{"formula": "macedonite (TiPbO3)", "case": "substitutional Cl impurity at the O site (Cl_O), Wyckoff position 1b, coordinated by 1 Ti at an average distance of 1.76 Å, chemical potentials referenced to the elemental phases (Δμ_i = 0)", "xc": "HSE06", "remark": "not checked against measurements", "formation energy with Fermi level in mid gap [eV]": 1.85, "most stable charge with Fermi level in mid gap [e]": 1, "formation energy with Fermi level at valence band top (charge +1) [eV]": 0.28, "formation energy with Fermi level at valence band top (charge 0) [eV]": 2.60}
{"formula": "rhombohedral NbLiO3", "sg": "R3c, no. 161", "case": "substitutional Zn impurity at the Li site (Zn_Li), each chemical potential set to the energy per atom of the pure element", "xc": "HSE06", "remark": "not checked against measurements", "formation energy with Fermi level in mid gap [eV]": 0.87, "most stable charge with Fermi level in mid gap [e]": 1, "formation energy with Fermi level at valence band top (charge +1) [eV]": -1.74, "formation energy with Fermi level at valence band top (charge 0) [eV]": 2.97}
{"formula": "ferroelectric TaLiO3", "case": "substitutional Hf impurity at the Li site (Hf_Li), each chemical potential set to the energy per atom of the pure element", "xc": "HSE06", "remark": "a hybrid suits this metal reservoir poorly; not checked against measurements", "formation energy with Fermi level in mid gap [eV]": -4.66, "most stable charge with Fermi level in mid gap [e]": 3, "formation energy with Fermi level at valence band top (charge +3) [eV]": -12.89, "formation energy with Fermi level at valence band top (charge +2) [eV]": -7.72}
{"formula": "rhombohedral AlF3", "case": "substitutional Sn impurity at the Al site (Sn_Al), each chemical potential set to the energy per atom of the pure element", "xc": "HSE06", "remark": "not checked against measurements", "formation energy with Fermi level in mid gap [eV]": 6.26, "most stable charge with Fermi level in mid gap [e]": 1, "formation energy with Fermi level at valence band top (charge +1) [eV]": 1.00, "formation energy with Fermi level at valence band top (charge 0) [eV]": 7.51, "formation energy with Fermi level at valence band top (charge -1) [eV]": 14.26}
{"formula": "2H-WS2", "sg": "P63/mmc, no. 194", "case": "H at an interstitial site (H_i), each chemical potential set to the energy per atom of the pure element", "xc": "rev-vdW-DF2 with HSE06 band edges", "remark": "not checked against measurements", "formation energy with Fermi level in mid gap [eV]": 1.67, "most stable charge with Fermi level in mid gap [e]": 1}
{"formula": "trigonal YOF", "case": "Si at an interstitial site (Si_i), each chemical potential set to the energy per atom of the pure element", "xc": "r²SCAN with HSE06 band edges", "remark": "a lower state may be missing; the guest may have taken a host atom's site; an unsure finite-size correction; not checked against measurements", "formation energy with Fermi level in mid gap [eV]": 3.60, "most stable charge with Fermi level in mid gap [e]": 4}
{"formula": "hexagonal MoTe2", "case": "Al at an interstitial site (Al_i), each chemical potential set to the energy per atom of the pure element", "xc": "rev-vdW-DF2 with HSE06 band edges", "remark": "a lower state may be missing; not checked against measurements", "formation energy with Fermi level in mid gap [eV]": 1.50, "most stable charge with Fermi level in mid gap [e]": 1}
{"formula": "bixbyite In2O3", "sg": "Ia-3", "case": "Ga on In's site, on the 8a site with 6 O neighbours at a mean 2.18 Å, with the pure elements as reservoirs", "xc": "rev-vdW-DF2 with HSE06 band edges", "remark": "not checked against measurements", "formation energy with Fermi level in mid gap [eV]": -0.48, "most stable charge with Fermi level in mid gap [e]": 0.00}
{"formula": "cristobalite-like GeSe2", "sg": "I-42d, no. 122", "case": "B at an interstitial site (B_i), each chemical potential set to the energy per atom of the pure element", "xc": "HSE06", "remark": "a lower state may be missing; not checked against measurements", "formation energy with Fermi level in mid gap [eV]": 1.93, "most stable charge with Fermi level in mid gap [e]": 0.00, "formation energy with Fermi level at valence band top (charge 0) [eV]": 1.93, "formation energy with Fermi level at valence band top (charge -1) [eV]": 3.31}
{"formula": "cubic BAs", "sg": "F-43m", "case": "interstitial H, with the pure elements as reservoirs", "xc": "rev-vdW-DF2 with HSE06 band edges", "remark": "not checked against measurements", "formation energy with Fermi level in mid gap [eV]": 2.26, "most stable charge with Fermi level in mid gap [e]": -1}
{"formula": "t-ZrO2", "case": "substitutional Ca impurity at the Zr site (Ca_Zr), each chemical potential set to the energy per atom of the pure element", "xc": "rev-vdW-DF2 with HSE06 band edges", "remark": "not checked against measurements", "formation energy with Fermi level in mid gap [eV]": 2.74, "most stable charge with Fermi level in mid gap [e]": -2}
{"formula": "3R-MoS2", "sg": "R3m", "case": "interstitial Al, with the pure elements as reservoirs", "xc": "rev-vdW-DF2 with HSE06 band edges", "remark": "a lower state may be missing; not checked against measurements", "formation energy with Fermi level in mid gap [eV]": 1.17, "most stable charge with Fermi level in mid gap [e]": 1}
{"formula": "alpha-GeSe", "case": "Al at an interstitial site (Al_i), each chemical potential set to the energy per atom of the pure element", "xc": "rev-vdW-DF2 with HSE06 band edges", "remark": "a lower state may be missing; not checked against measurements", "formation energy with Fermi level in mid gap [eV]": 0.79, "most stable charge with Fermi level in mid gap [e]": 1}
{"formula": "β-SiC", "case": "substitutional Gd impurity at the Si site (Gd_Si), each chemical potential set to the energy per atom of the pure element", "xc": "rev-vdW-DF2 with HSE06 band edges", "remark": "not converged with the cell's size; the guest's 4f shell is frozen; not checked against measurements", "formation energy with Fermi level in mid gap [eV]": 4.93, "most stable charge with Fermi level in mid gap [e]": -1}
{"formula": "GaInZnO4", "sg": "R3m, no. 160", "case": "substitutional Ag impurity at the Ga site (Ag_Ga), each chemical potential set to the energy per atom of the pure element", "xc": "rev-vdW-DF2 with HSE06 band edges", "remark": "not checked against measurements", "formation energy with Fermi level in mid gap [eV]": 5.47, "most stable charge with Fermi level in mid gap [e]": 0.00}
{"formula": "α-Ga2O3", "case": "substitutional Na impurity at the Ga site (Na_Ga), each chemical potential set to the energy per atom of the pure element", "xc": "HSE06", "remark": "not checked against measurements", "formation energy with Fermi level in mid gap [eV]": 3.78, "most stable charge with Fermi level in mid gap [e]": -2, "formation energy with Fermi level at valence band top (charge +4) [eV]": 3.50, "formation energy with Fermi level at valence band top (charge +2) [eV]": 4.31, "formation energy with Fermi level at valence band top (charge +1) [eV]": 5.03, "formation energy with Fermi level at valence band top (charge 0) [eV]": 5.89}
{"formula": "wurtzite BeO", "sg": "P63mc, no. 186", "case": "Ru at an interstitial site (Ru_i), each chemical potential set to the energy per atom of the pure element", "xc": "rev-vdW-DF2 with HSE06 band edges", "remark": "a lower state may be missing; an unsure finite-size correction; not checked against measurements", "formation energy with Fermi level in mid gap [eV]": 12.48, "most stable charge with Fermi level in mid gap [e]": 2}
{"formula": "zinc blende GaP", "sg": "F-43m, no. 216", "case": "Ti at an interstitial site (Ti_i), each chemical potential set to the energy per atom of the pure element", "xc": "r²SCAN with HSE06 band edges", "remark": "a lower state may be missing; not checked against measurements", "formation energy with Fermi level in mid gap [eV]": 1.79, "most stable charge with Fermi level in mid gap [e]": 1}
{"formula": "GeSi3", "sg": "P-4m2, no. 115", "case": "Li at an interstitial site (Li_i), atomically ordered alloy, each species in equilibrium with its pure elemental phase", "xc": "rev-vdW-DF2 with HSE06 band edges", "remark": "a lower state may be missing; not checked against measurements", "formation energy with Fermi level in mid gap [eV]": -0.07, "most stable charge with Fermi level in mid gap [e]": 1}
{"formula": "alpha-Al2O3", "sg": "R-3c, no. 167", "case": "Cr at an interstitial site (Cr_i), each chemical potential set to the energy per atom of the pure element", "xc": "r²SCAN with HSE06 band edges", "remark": "a lower state may be missing; not checked against measurements", "formation energy with Fermi level in mid gap [eV]": 5.05, "most stable charge with Fermi level in mid gap [e]": 2}
{"formula": "rutile SnO2", "case": "Fe at an interstitial site (Fe_i), each chemical potential set to the energy per atom of the pure element", "xc": "rev-vdW-DF2 with HSE06 band edges", "remark": "a lower state may be missing; an unsure finite-size correction; not checked against measurements", "formation energy with Fermi level in mid gap [eV]": -0.07, "most stable charge with Fermi level in mid gap [e]": 3}
{"formula": "quartz-type GeO2", "case": "F at an interstitial site (F_i), each chemical potential set to the energy per atom of the pure element", "xc": "rev-vdW-DF2 with HSE06 band edges", "remark": "a lower state may be missing; not checked against measurements", "formation energy with Fermi level in mid gap [eV]": -0.13, "most stable charge with Fermi level in mid gap [e]": -1}
{"formula": "rhombohedral Sb2Te3", "sg": "R-3m", "case": "P on Te's site, on the 6c site with 3 Sb neighbours at a mean 3.00 Å, with the pure elements as reservoirs", "xc": "rev-vdW-DF2 with HSE06 band edges", "remark": "an unsure finite-size correction; not checked against measurements", "formation energy with Fermi level in mid gap [eV]": 0.53, "most stable charge with Fermi level in mid gap [e]": -1}
{"formula": "beta-MoSi2", "case": "substitutional S impurity at the Si site (S_Si), each chemical potential set to the energy per atom of the pure element", "xc": "r²SCAN with HSE06 band edges", "remark": "an unsure finite-size correction; not checked against measurements", "formation energy with Fermi level in mid gap [eV]": 2.74, "most stable charge with Fermi level in mid gap [e]": 0.00}